Calculated properties

- MgSnSb$_{2}$ (space group R3m), neutral vacant Mg site, 28-atom cell: DFT-LDA density of states within about 0.4 eV of the Fermi level 0.345 states/eV per atom
- Ti2TaAlC2 (space group P63/mmc), Mg substituting for Ti, 25% Mg: DFT-LDA density of states within about 0.4 eV of the Fermi level 0.436 states/eV per atom
- Hf$_{3}$CN$_{2}$ (space group I4/mmm): GGA-PBE density of states within about 0.4 eV of the Fermi level 0.229 states/eV per atom
- Nb$_{3}$AlC$_{2}$ (space group P6$_{3}$/mmc), Ga atom occupying an Al lattice site, 25% Ga: GGA-PBE density of states within about 0.4 eV of the Fermi level 0.310 states/eV per atom
- Ti$_{4}$TaNbMoAl$_{9}$ (space group Pmmm): DFT-LDA density of states within about 0.4 eV of the Fermi level 0.621 states/eV per atom, energy of mixing from Ti4TaNb2Al9 and Ti4TaMo2Al9 in the Pmmm structure -10.16 meV/atom
- cubic Laves phase YRh$_{2}$, neutral vacant Rh site, 24-atom cell: GGA-PBEsol density of states within about 0.4 eV of the Fermi level 0.739 states/eV per atom
- CSi3 (space group R3m): GGA-PBEsol (remark: doubtful) density of states within about 0.4 eV of the Fermi level 0.207 states/eV per atom
- La2CoIn8 (space group P4/mmm), Pb substituting for In (site 3 of 3), 12.5% Pb: r²SCAN density of states within about 0.4 eV of the Fermi level 0.500 states/eV per atom
- Ni$_{4}$GeSi$_{3}$ (space group R3), Sb atom occupying a Ge lattice site, 1 in 4: GGA-PBEsol density of states within about 0.4 eV of the Fermi level 0.413 states/eV per atom
- NiAs-type chromium antimonide(11-20) (space group P6$_{3}$/mmc), 6.0 Å film: GGA-PBEsol density of states within about 0.4 eV of the Fermi level 0.690 states/eV per atom, spin polarisation near the Fermi level 24.91 %, largest spin moment on one atom 3.421 μB
- Ga$_{2}$NP (space group P3m1), Ge atom occupying a Ga lattice site (next to 1 N), 1 in 18: GGA-PBEsol density of states within about 0.4 eV of the Fermi level 0.065 states/eV per atom
- SnMoSe4 (space group P-6m2), Sb substituting for Sn, 1 in 4: DFT-LDA density of states within about 0.4 eV of the Fermi level 0.329 states/eV per atom